Simulation summary

crystal; space group; theory; Debye temperature derived from elastic moduli [K]
Cu2ZnIn2Se5; Cm; SevenNet-0 (machine-learned potential); 195.5